| formula | space group | theory | DOS(EF) [per eV per atom] |
|---|---|---|---|
| BaMg3Zn intermetallic | P21/m, no. 11 | r2SCAN meta-GGA | 0.60 |